Simulation summary

4H-SiC, complex of a Cl-for-C substitution and a Sc-for-Si substitution, 4H polytype, charge -1, spin 1/2, on the hexagonal site of C and the quasi-cubic site of Si, about C1 symmetry, nucleus: Si with 3 C at 1.83 to 1.84 Å, 1 Cl at 2.38 Å and 3 Si at 2.63 to 2.64 Å, with the most spin by PBEsol on HSE06 geometries (remark: the isotropic part lacks core polarization) -> isotropic part of the ²⁹Si hyperfine tensor -74.2 MHz, anisotropic part b of the silicon-29 hyperfine interaction (where A∥ = a + 2b) -36.5 MHz